{"compound": "GdB2C2", "space_group": "P4/mbm", "method": "DFT (r2SCAN)", "formation energy per atom [eV per atom]": -0.51}
{"compound": "Rb2CuTaTe4", "space_group": "Fddd", "method": "r2SCAN+rVV10", "calculated band-gap energy [eV]": 1.11}